DFT results

c-Si, $\mathrm{Sb_{Si}}$-$\mathrm{F_{i}}$, μ$_{tot}$(q = +2) = 0 μB, μ$_{tot}$(q = +1) = 1 μB; HISS (remark: one charge is never the lowest (negative U); the pair isn't bound at some charges; such values missed their lab check); structural relaxation energy of the q = +2 state from the atomic positions of the q = +1 state: 0.30 eV; Huang-Rhys parameter for charge state +2, from the relaxed geometry of charge state +1: 9.9; effective vibrational energy ħΩ of the charge +2 state along the +2/+1 configuration coordinate: 31 meV; effective vibrational energy ħΩ of the charge +1 state along the +2/+1 configuration coordinate: 16 meV; full width at half maximum of the emission band at 0 K for hole capture at charge +1: 0.24 eV